Simulation summary

Calculations on the cell's unreacted O-H bonds (4, held in place) around the step O-H* + Si(nPr)Cl3 → O-Si(nPr)Cl2* + HCl on amorphous SiO2 with 4.1 OH per nm² (1.5 nm² cell) with PBEsol Born charges (remark: not checked against measurements; one small patch, and a learned potential made the glass; rough, from few k-points) yield a summed infrared intensity of their stretches (before the step, field normal to the surface) of 34 km/mol.